## Ni(CH2CHCH2)2(g) + 3 Al(CH3)3(g) + 5/2 H2(g) → NiAl(s) + 2 Al(CH2CHCH2)(CH3)2(g) + 5 CH4(g)
RPBE//rev-vdW-DF2 results
remark: this method missed its lab check, putting depositions too far uphill
reaction energy without zero-point or thermal corrections: -5.28 eV
ΔG_rxn (200 °C, each gas at 1 bar): -4.65 eV
ΔG_rxn (300 °C, each gas at 1 bar): -4.62 eV
ΔG_rxn (400 °C, each gas at 1 bar): -4.57 eV

## reaction 4 Ti(CH3)Cl3(g) → Ti(s) + 3 TiCl4(g) + 4 CH3(g)
rev-vdW-DF2 results
remark: this method missed its lab check, putting depositions too far uphill
reaction energy without zero-point or thermal corrections: 7.17 eV
ΔG_rxn (200 °C, each gas at 1 bar): 5.09 eV
ΔG_rxn (300 °C, each gas at 1 bar): 4.72 eV
ΔG_rxn (400 °C, each gas at 1 bar): 4.36 eV

## the reaction 2 Ni(PF3)4(g) + 3/2 [Al(N(CH3)2)3]2(g) → Ni2Al3(s) + 8 PF3(g) + 9 CH3NCH2(g) + 9/2 H2(g)
RPBE//rev-vdW-DF2 results
remark: this method missed its lab check, putting depositions too far uphill
reaction energy without zero-point or thermal corrections: 11.70 eV
ΔG_rxn (200 °C, each gas at 1 bar): -4.03 eV
ΔG_rxn (300 °C, each gas at 1 bar): -6.85 eV
ΔG_rxn (400 °C, each gas at 1 bar): -9.65 eV

## the reaction PtF6(g) + 3 CH3CH2OH(g) → Pt(s) + 3 CH3CHO(g) + 6 HF(g)
rev-vdW-DF2 results
remark: this method missed its lab check, putting depositions too far uphill
reaction energy without zero-point or thermal corrections: -5.93 eV
ΔG_rxn (200 °C, each gas at 1 bar): -9.79 eV
ΔG_rxn (300 °C, each gas at 1 bar): -10.50 eV
ΔG_rxn (400 °C, each gas at 1 bar): -11.22 eV

## the reaction Cu(hfac)(vtms)(g) + 2 Al(CH3)3(g) + 2 H2(g) → CuAl(s) + Al(hfac)(CH3)2(g) + vtms(g) + 4 CH4(g), hfac: hexafluoroacetylacetonate, vtms: vinyltrimethylsilane, SiC5H12
rev-vdW-DF2 results
remark: this method missed its lab check, putting depositions too far uphill
reaction energy without zero-point or thermal corrections: -5.08 eV
ΔG_rxn (200 °C, each gas at 1 bar): -5.03 eV
ΔG_rxn (300 °C, each gas at 1 bar): -5.09 eV
ΔG_rxn (400 °C, each gas at 1 bar): -5.14 eV

## reaction 2 HfSi(s) + SiH2Cl2(g) → 3/2 HfSi2(s) + 1/2 HfCl4(g) + H2(g)
optB88-vdW//rev-vdW-DF2 results
remark: this method missed its lab check, putting depositions too far uphill
reaction energy without zero-point or thermal corrections: -0.70 eV
ΔG_rxn (200 °C, each gas at 1 bar): -0.97 eV
ΔG_rxn (300 °C, each gas at 1 bar): -1.02 eV
ΔG_rxn (400 °C, each gas at 1 bar): -1.07 eV

## reaction 3 TaSi2(s) + TaH3Cp2(g) → 6 SiC(s) + 4 TaC(s) + 13/2 H2(g)
optB88-vdW//rev-vdW-DF2 results
remark: this method missed its lab check, putting depositions too far uphill
reaction energy without zero-point or thermal corrections: -6.39 eV
ΔG_rxn (200 °C, each gas at 1 bar): -10.35 eV
ΔG_rxn (300 °C, each gas at 1 bar): -10.92 eV
ΔG_rxn (400 °C, each gas at 1 bar): -11.50 eV

## reaction WH2Cp2(g) + 10 HCOOH(g) → W(s) + 20 CO(g) + 16 H2(g)
rev-vdW-DF2 results
remark: this method missed its lab check, putting depositions too far uphill
reaction energy without zero-point or thermal corrections: 23.18 eV
ΔG_rxn (200 °C, each gas at 1 bar): 2.52 eV
ΔG_rxn (300 °C, each gas at 1 bar): -0.95 eV
ΔG_rxn (400 °C, each gas at 1 bar): -4.45 eV

## overall deposition reaction Co(CO)3(NO)(g) + 2 SiH2I2(g) → CoSi2(s) + 3 CO(g) + NO(g) + 4 HI(g)
RPBE//rev-vdW-DF2 results
remark: this method missed its lab check, putting depositions too far uphill
reaction energy without zero-point or thermal corrections: 4.72 eV
ΔG_rxn (200 °C, each gas at 1 bar): 1.31 eV
ΔG_rxn (300 °C, each gas at 1 bar): 0.68 eV
ΔG_rxn (400 °C, each gas at 1 bar): 0.05 eV

## the reaction TiCl4(g) + 8 SiH3Cl(g) → TiSi2(s) + 6 SiH2Cl2(g) + 6 H2(g)
rev-vdW-DF2 results
remark: this method missed its lab check, putting depositions too far uphill
reaction energy without zero-point or thermal corrections: -0.78 eV
ΔG_rxn (200 °C, each gas at 1 bar): -2.21 eV
ΔG_rxn (300 °C, each gas at 1 bar): -2.48 eV
ΔG_rxn (400 °C, each gas at 1 bar): -2.76 eV

## reaction 1/2 [Cu(Me-amd)]2(g) + 1/2 H2(g) → Cu(s) + HMe-amd(g), HMe-amd: N,N'-dimethylacetamidine, Me-amd: N,N'-dimethylacetamidinate
r2SCAN+rVV10//rev-vdW-DF2 results
remark: this method missed its lab check, putting depositions too far uphill
reaction energy without zero-point or thermal corrections: -0.88 eV
ΔG_rxn (200 °C, each gas at 1 bar): -0.94 eV
ΔG_rxn (300 °C, each gas at 1 bar): -0.98 eV
ΔG_rxn (400 °C, each gas at 1 bar): -1.01 eV

## deposition of solid Rh from RhH(PF3)4 vapor and 9/2 equiv of O3 gas with release of 4 POF3, 9/2 O2 and 1/2 H2O as gases
r2SCAN+rVV10//rev-vdW-DF2 results
remark: this method missed its lab check, putting depositions too far uphill
reaction energy without zero-point or thermal corrections: -19.09 eV
ΔG_rxn (200 °C, each gas at 1 bar): -21.22 eV
ΔG_rxn (300 °C, each gas at 1 bar): -21.68 eV
ΔG_rxn (400 °C, each gas at 1 bar): -22.12 eV